Simulation summary

compound, space group, system, theory, remark, result
dicalcium hexaborate (Ca2B6O11), P2_1/c, "O-site vacancy, site 4e at 0.07 0.2 0.15, in the growth that favours it most", r2SCAN with HSE06 band edges, further charges may be stable, formation energy in the +2 charge state with the Fermi level at the valence band maximum -5.40 eV; formation energy in the +1 charge state with the Fermi level at the valence band maximum -1.39 eV; formation energy in the 0 charge state with the Fermi level at the valence band maximum 2.10 eV
nickel metasilicate (NiSiO3), C2/c, "(110) facet, O-terminated, with Ni and O beneath, from the bulk band edges", HSE06, -, ionization potential 8.36 eV
thallium bismuth telluride (TlBiTe2), R-3m, F substituting for Te, r2SCAN+rVV10 with HSE06 band edges, further charges may be stable, (-3/+1) level relative to the valence band maximum 0.58 eV; (-3/+1) level's depth below the conduction band minimum 0.09 eV
La3Pt4Ga4, Immm, "(001) surface, ending in half a plane of LaPt2 over La", r2SCAN, -, vacuum work function 3.61 eV
PbCl2-type barium bromide chloride (101), -, "Br-terminated, with Ba beneath", r2SCAN+rVV10, -, out-of-plane displacement of outer bromine atoms (positive away from the slab centre) -0.10 Å
Al2ZnSe2S2 (001), C2, "terminated by half a plane of AlSe2, with ZnAlS2 beneath, from the bulk band edges", HSE06, -, EA 3.81 eV
dimolybdenum nitride (Mo2N), I4_1/amd, dilute limit of Ga doping, r2SCAN, it replaces Mo, ΔH_soln (at solute saturation) 1.50 eV; ΔV 0.0 Å³ per solute atom
AlTi3N4, Pm-3m, dilute Co solute, r2SCAN, it replaces Al; with a chemical potential of -2.23 eV for the replaced atom, solution energy referenced to the solute's elemental chemical potential -1.95 eV
CdHg2Se3, Cc, "Se-site vacancy, site 4a at 0.37 0.42 0.12", HSE06, further charges may be stable, (+1/+2) level relative to the valence band maximum 0.36 eV; (+1/+2) level's depth below the conduction band minimum 0.01 eV; (0/+1) level relative to the valence band maximum 0.37 eV; donor ionization energy (0/+1) 0.00 eV
Ga7BN8, Cm, "H in an interstitial position, in the growth that favours it most", r2SCAN with HSE06 band edges, -, formation energy in the +1 charge state with the Fermi level at the valence band maximum -0.74 eV; formation energy in the -1 charge state with the Fermi level at the valence band maximum 4.51 eV
bismuth copper oxytelluride (BiCuOTe), P4/nmm, "(100) facet, BiCuOTe-terminated, with BiCuOTe beneath", r2SCAN, -, out-of-plane displacement of outer bismuth atoms (positive away from the slab centre) -0.21 Å; out-of-plane displacement of outer copper atoms (positive away from the slab centre) -0.58 Å; out-of-plane displacement of outer oxygen atoms (positive away from the slab centre) -0.13 Å; out-of-plane displacement of outer tellurium atoms (positive away from the slab centre) 0.20 Å
α-alumina, -, O self-interstitial, r2SCAN with HSE06 band edges, further charges may be stable, "no-phonon line energy for hole trapping by the defect in charge state -2 4.06 eV; dFC (hole capture, initial charge state -2) 2.08 eV; avg. phonon energy (h⁺ capture at q = -2) 52 meV; lower limit of the Huang-Rhys parameter for hole capture at q = -2 39.8; ΔEb (classical, nonradiative hole capture, q = -2) 0.47 eV; PL peak position for radiative hole capture by the -2 charge state 1.98 eV"
IrBi2, P21/c, "(010) surface, ending in Bi over Ir", r2SCAN+rVV10, -, mean in-plane tensile surface stress 0.5 N/m
BaMg3C4O12, R32, "O-site vacancy, site 18f at 0.01 0.22 0.2", DD-RSH-CAM, further charges may be stable, (0/+2) level relative to the valence band maximum 4.76 eV; (0/+2) level's depth below the conduction band minimum 5.06 eV; acceptor ionization energy (-1/0) 7.63 eV; (-1/0) level's depth below the conduction band minimum 2.19 eV
VTi2O6 (101), P4_2/mnm, "O-terminated, with V beneath, from the bulk band edges", r2SCAN+U, -, ionization potential 6.38 eV
BaZn2As2O8, P2_1/c, Ba-site vacancy, r2SCAN with HSE06 band edges, -, emission FWHM at room temperature for electron capture in charge state -1 0.69 eV